Simulation summary

GaBO₂Se (Ima2) by DFT (PBEsol) → mh* (harmonic average over directions) 2.456 m₀
InGa₅Al₂Se₈ (P3m1), +3% biaxial strain in (0001), no Poisson relaxation by PBE+D3(BJ) → mean nearest-neighbor separation 2.522 angstrom, minimum distance from Ga to its nearest neighbors 2.464 angstrom, largest Ga–ligand distance in the first coordination shell 2.625 angstrom